Simulation summary

A neutral Se vacancy (site 1 of 4) in a sheet of BiSb3Se4Te2 (20-atom cell, from the pure elements) was studied in rev-vdW-DF2 (remark: doubtful: it includes the strain energy of another functional's geometry), where its formation energy equals 1.3 eV.
Au$_{3}$PS$_{3}$ (space group R3c) was studied in PET-MAD-S 1.6 (machine-learned potential), where its volume equals 22 Å³ per atom.
Within rSCAN, the (100) facet of Al$_{2}$RuNb (space group I$\bar{4}$m2) (7.9 Å film) (remark: doubtful: it includes the strain energy of another functional's geometry) is found to have a surface energy of 1.9 J/m².
A Rb-for-K substitution in KNaMg₂F₆ (space group P4/mmm, #123) (1 in 4) was studied in HSE06@PBE, where its theoretical widest gap near the Fermi level equals 8.806 eV and its theoretical gap between filled and empty levels equals 8.806 eV.
Within DFT-PBEsol, the (0001) surface of hcp Pb (space group P63/mmc) (8.9 Å film) is found to have a work function of 4.2 eV. Measurements on Pb (Fm-3m) find a work function of 4 eV (value at 0 K).
Within DFT-r2SCAN, a (110)-oriented slab of NiPdMn$_{2}$ (about 8 Å thick (on the ordered crystal's own axes), with Cr for the outermost Mn) is found to have a density of states within about 0.2 eV of the Fermi level of 0.687 states/eV per atom, a spin polarisation near the Fermi level of 11.51 % and a largest spin moment on one atom of 3.738 μB.
Within DFT-PBEsol, Sb$_\text{Mo}$ in MoTiN$_{2}$ (space group P$\bar{6}$m2) (11.1% Sb) is found to have a lattice constant a of 2.861 Å, a lattice constant c of 5.531 Å, a mean distance from the doped site to its 6 nearest neighbours of 2.277 Å and a change in volume per atom of 1.748 %.
Within DFT-PBEsol, In$_\text{Au}$ in Sn$_{3}$CuAu$_{2}$ (space group R$\bar{3}$c) (12.5% In) is found to have a density of states within about 0.4 eV of the Fermi level of 0.363 states/eV per atom.